Y(OH)Se (P2<sub>1</sub>/m) by DFT (r2SCAN) => nearest neighbours (O–H) 0.97 Å, nearest neighbours (Y–O) 2.34 Å, nearest neighbours (H–Se) 2.80 Å
Rb6PoO6 (R-3) by DFT (r2SCAN) => nearest neighbours (Po–O) 2.10 Å, nearest neighbours (Rb–O) 2.73 Å
Co<sub>3</sub>Sn<sub>5</sub>Sb (P2/m) by DFT (r2SCAN) => nearest neighbours (Co–Sb) 2.42 Å, nearest neighbours (Co–Sn) 2.48 Å
CaMg<sub>6</sub>NiO<sub>8</sub> (P4/mmm) by r²SCAN+U => nearest neighbours (Mg–O) 2.01 Å, nearest neighbours (Ni–O) 2.14 Å, nearest neighbours (Ca–O) 2.16 Å
C<sub>14</sub>H<sub>14</sub>MnN<sub>10</sub> (P2<sub>1</sub>/c) by r²SCAN+rVV10 => nearest neighbours (C–H) 1.08 Å, nearest neighbours (N–N) 1.17 Å, nearest neighbours (C–N) 1.30 Å, nearest neighbours (C–C) 1.38 Å, nearest neighbours (Mn–N) 2.14 Å
Ca<sub>2</sub>HfPt<sub>7</sub>As<sub>3</sub> (I-4m2) by DFT (r2SCAN) => nearest neighbours (Pt–As) 2.39 Å, nearest neighbours (Hf–Pt) 2.81 Å, nearest neighbours (Pt–Pt) 2.81 Å, nearest neighbours (Ca–Pt) 3.10 Å
Tb<sub>2</sub>Ti<sub>2</sub>O<sub>5</sub>S<sub>2</sub> (I4/mmm) by DFT (r2SCAN) => nearest neighbours (Ti–O) 1.80 Å, nearest neighbours (Tb–O) 2.44 Å, nearest neighbours (Tb–S) 2.81 Å
WMoSeS<sub>3</sub> (P-6m2) by r²SCAN+rVV10 => nearest neighbours (Mo–S) 2.41 Å, nearest neighbours (W–S) 2.41 Å, nearest neighbours (Mo–Se) 2.51 Å
Zr<sub>10</sub>Ga<sub>6</sub>C (P-31m) by DFT (r2SCAN) => nearest neighbours (Zr–C) 2.34 Å, nearest neighbours (Zr–Ga) 2.80 Å, nearest neighbours (Zr–Zr) 2.87 Å
VCo<sub>3</sub>Al<sub>2</sub> (P4/mmm) by DFT (r2SCAN) => nearest neighbours (V–Co) 2.45 Å, nearest neighbours (Co–Al) 2.46 Å
VZnSn<sub>4</sub> (P4/mcc) by DFT (r2SCAN) => nearest neighbours (V–V) 2.78 Å, nearest neighbours (Zn–Zn) 2.78 Å, nearest neighbours (V–Sn) 2.83 Å
K<sub>2</sub>AgCaF<sub>6</sub> (P4/mmm) by DFT (r2SCAN) => nearest neighbours (Ag–F) 2.13 Å, nearest neighbours (Ca–F) 2.20 Å, nearest neighbours (K–F) 3.00 Å